Simulation summary

LDA against the same mixture run on V3CAs in Cmcm, compare: mixture finished: energy in LDA above the mixture of its competing phases = -17 meV per atom